DFT results

Within r2SCAN meta-GGA, K2BiInO4 in P2/m is found to have an In quadrupolar coupling magnitude of 124 MHz and a frequency of the uppermost In NQR line of 20.7 MHz.
Bi2 In9 Zn1 in P4/mmm was studied in r2SCAN meta-GGA, where its Bi quadrupolar coupling magnitude equals 110 MHz and its frequency of the uppermost Bi NQR line equals 18.3 MHz.
Within r²SCAN+U+rVV10, I6 Ta1 V1 in P-31m is found to have a V quadrupolar coupling magnitude of 0.737 MHz, a frequency of the uppermost V NQR line of 0.158 MHz, a Vzz(I) of 24.7 ×10²¹ V/m², an I-site field-gradient asymmetry parameter of 0.91, an I quadrupolar coupling magnitude of 411 MHz and a frequency of the uppermost I NQR line of 110 MHz.
Within r2SCAN meta-GGA, Cu1 Ni1 in Pnma is found to have a Cu quadrupolar coupling magnitude of 3.11 MHz and a frequency of the uppermost Cu NQR line of 1.65 MHz.
I6 Na2 Rb1 Sc1 in R3 was studied in r²SCAN+rVV10, where its Sc quadrupolar coupling magnitude equals 1.10 MHz and its frequency of the uppermost Sc NQR line equals 0.236 MHz.
Within r2SCAN meta-GGA, KBr2F11 in I4/mcm is found to have a Br quadrupolar coupling magnitude of 93.6 MHz and a frequency of the uppermost Br NQR line of 46.8 MHz.
Within r²SCAN+rVV10, Ac1 As2 K1 Li2 in P-3m1 is found to have an As quadrupolar coupling magnitude of 19.8 MHz and a frequency of the uppermost As NQR line of 9.90 MHz.
Ca1 Pd4 Zn2 in Fmmm was studied in r2SCAN meta-GGA, where its Zn quadrupolar coupling magnitude equals 17.2 MHz and its frequency of the uppermost Zn NQR line equals 5.15 MHz.
Within r²SCAN+rVV10, Br6 Cs2 Rb1 Sc1 in Pmmn is found to have a Rb quadrupolar coupling magnitude of 5.87 MHz, a frequency of the uppermost Rb NQR line of 3.37 MHz, a Vzz(Sc) of -0.067 ×10²¹ V/m², a Sc-site field-gradient asymmetry parameter of 0.97, a Sc quadrupolar coupling magnitude of 0.357 MHz and a frequency of the uppermost Sc NQR line of 0.069 MHz.
TaVW in Imma was studied in r2SCAN meta-GGA, where its V quadrupolar coupling magnitude equals 2.97 MHz, its frequency of the uppermost V NQR line equals 0.630 MHz, its Vzz(W) equals 6.66 ×10²¹ V/m² and its W-site field-gradient asymmetry parameter equals 0.76.
Ge1 In2 La6 in P-62m was studied in r2SCAN meta-GGA, where its Ge quadrupolar coupling magnitude equals 15.7 MHz and its frequency of the uppermost Ge NQR line equals 2.62 MHz.
NiPd4Al in Cmmm was studied in r2SCAN meta-GGA, where its Al quadrupolar coupling magnitude equals 1.93 MHz and its frequency of the uppermost Al NQR line equals 0.562 MHz.
Ag3 Ba2 Bi4 Mg1 in P-4m2 was studied in r²SCAN+rVV10, where its Mg quadrupolar coupling magnitude equals 1.37 MHz and its frequency of the uppermost Mg NQR line equals 0.412 MHz.
B2 H2 In2 Na2 O18 P4 in P21/c was studied in r2SCAN meta-GGA, where its In quadrupolar coupling magnitude equals 21.4 MHz, its frequency of the uppermost In NQR line equals 3.26 MHz, its Vzz(H) equals 4.07 ×10²¹ V/m², its H-site field-gradient asymmetry parameter equals 0.12, its H quadrupolar coupling magnitude equals 0.281 MHz and its frequency of the uppermost H NQR line equals 0.219 MHz.
Within r2SCAN meta-GGA, Cu2 La1 N1 Sn1 in Cmcm is found to have a N quadrupolar coupling magnitude of 2.23 MHz and a frequency of the uppermost N NQR line of 1.82 MHz.
CsMgZnCl5 in C2/c was studied in r²SCAN+rVV10, where its Mg quadrupolar coupling magnitude equals 8.64 MHz, its frequency of the uppermost Mg NQR line equals 2.30 MHz, its Vzz(Zn) equals -0.97 ×10²¹ V/m², its Zn-site field-gradient asymmetry parameter equals 0.57, its Zn quadrupolar coupling magnitude equals 2.85 MHz and its frequency of the uppermost Zn NQR line equals 0.810 MHz.
Within r2SCAN meta-GGA, KCuNpS3 in Cmcm is found to have a Cu quadrupolar coupling magnitude of 3.91 MHz and a frequency of the uppermost Cu NQR line of 1.98 MHz.
Cu1 F6 Ga1 K1 in Pnma was studied in r²SCAN+U, where its Cu quadrupolar coupling magnitude equals 139 MHz, its frequency of the uppermost Cu NQR line equals 70.9 MHz, its Vzz(Ga) equals 4.94 ×10²¹ V/m², its Ga-site field-gradient asymmetry parameter equals 0.20, its Ga quadrupolar coupling magnitude equals 20.4 MHz and its frequency of the uppermost Ga NQR line equals 10.3 MHz.
MnRuGe4 in I4/mcm was studied in r2SCAN meta-GGA, where its Ru quadrupolar coupling magnitude equals 3.65 MHz, its frequency of the uppermost Ru NQR line equals 1.09 MHz, its Vzz(Ge) equals 7.15 ×10²¹ V/m², its Ge-site field-gradient asymmetry parameter equals 0.81, its Ge quadrupolar coupling magnitude equals 33.9 MHz and its frequency of the uppermost Ge NQR line equals 5.34 MHz.
Within r2SCAN meta-GGA, Ga4 La1 Sr1 in P6/mmm is found to have a La quadrupolar coupling magnitude of 27.7 MHz, a frequency of the uppermost La NQR line of 5.94 MHz, a Vzz(Ga) of 1.99 ×10²¹ V/m², a Ga-site field-gradient asymmetry parameter of 0.00, a Ga quadrupolar coupling magnitude of 8.25 MHz and a frequency of the uppermost Ga NQR line of 4.12 MHz.
Al3 Ba2 Ga4 Mg1 in P-4m2 was studied in r2SCAN meta-GGA, where its Mg quadrupolar coupling magnitude equals 4.52 MHz and its frequency of the uppermost Mg NQR line equals 1.36 MHz.
Within r2SCAN meta-GGA, Cu1 In4 S8 Sb1 in R3m is found to have a Sb quadrupolar coupling magnitude of 41.3 MHz and a frequency of the uppermost Sb NQR line of 12.4 MHz.
Mg3MnN3 in P63/mmc was studied in r2SCAN meta-GGA, where its Mn quadrupolar coupling magnitude equals 23.6 MHz, its frequency of the uppermost Mn NQR line equals 7.09 MHz, its Vzz(N) equals 0.89 ×10²¹ V/m², its N-site field-gradient asymmetry parameter equals 0.16, its N quadrupolar coupling magnitude equals 0.441 MHz and its frequency of the uppermost N NQR line equals 0.348 MHz.
Within r²SCAN+rVV10, Al1 Bi2 Cs3 in Ibam is found to have a Bi quadrupolar coupling magnitude of 458 MHz and a frequency of the uppermost Bi NQR line of 76.0 MHz.